Computed values

[DFT-PBEsol] Mn3Ir (Pm-3n) (remark: not the ground state): magnetic moment = 0.80 μB/atom
[rSCAN] F₄MnTl₂ (No. 139): magnetic moment = 0.71 μB/atom
[rSCAN] cesium trichlorovanadate(II) (No. 194): magnetic moment = 0.60 μB/atom
[vdW-DF-cx] Sr2FeTaO6 (P4/mmm), +1% biaxial strain in the (001) plane: magnetic moment = 0.36 μB/atom
[DFT-HSE06] CoRu₆ (No. 166), at p = 1.5 GPa: magnetic moment = 0.85 μB/atom
[DFT-PBEsol] Cl₆GaInMn (No. 149), moments aligned ferromagnetically: magnetic moment = 0.56 μB/atom
[MS0] Ag₂Al₄CoPt (No. 99): magnetic moment = 0.11 μB/atom
[DFT-r2SCAN] NbCo5 (Cmmm), spins ferromagnetic: magnetic moment = 1.07 μB/atom
[TM] Au₂CdMn (No. 225): magnetic moment = 1.05 μB/atom
[rVV10] AsCrS₄ (No. 12), C2/m starting geometry (form 1): magnetic moment = 0.49 μB/atom
[LDA+U] Ba₂O₆RuSr (No. 225): magnetic moment = 0.16 μB/atom
[rev-vdW-DF2] EuOBr (P4/nmm), +2.4% uniaxial strain along [001], other dimensions held: magnetic moment = 2.00 μB/atom
[rVV10] Al₅Cr₂V₂ (No. 71), (001)-plane biaxial strain: +1%: magnetic moment = 0.20 μB/atom
[DFT-PBEsol] CsFeLiS₂ (No. 67), parallel magnetic moments: magnetic moment = 0.80 μB/atom
[DFT-HSE06] Mn3Sn2Se2 (R-3m), spins alternating (0001) planes: magnetic moment = 0.00 μB/atom
[PBEsol+SOC] Au₂MnSn (No. 225), uniaxial strain ε = -1.5% along [111]: magnetic moment = 1.04 μB/atom
[r²SCAN-L] Co7Al2 (P-3m1), spins ferromagnetic: magnetic moment = 1.12 μB/atom
[DFT-r2SCAN] Co₅Mo₂Rh (No. 38): magnetic moment = 0.41 μB/atom
[AM05] AsMnTi (No. 189), 120° spin structure: magnetic moment = 0.00 μB/atom
[DFT-PBEsol] Cd₂Co (No. 70): magnetic moment = 0.36 μB/atom
[r²SCAN+rVV10] SbCr2AlO6 (R3): magnetic moment = 0.60 μB/atom
[DFT-r2SCAN] Au₂Ti (No. 139), (110)-plane biaxial strain: -1.5%: magnetic moment = 0.16 μB/atom
[DFT-r2SCAN] cobalt monoboride (No. 187), at the lattice parameters of RuB: magnetic moment = 0.51 μB/atom
[DFT-r2SCAN] Al₅Co₂ (No. 166), AFM stacking of FM (11-20) layers: magnetic moment = 0.00 μB/atom